Computed values

## Bi₂Si₃O₉ (space group No. 176), sodium replacing bismuth (Na(Bi)), 1 in every 4 substituted
optB88-vdW results
remark: doubtful: it includes the strain energy of another functional's geometry
ΔE_sub: 2.54 eV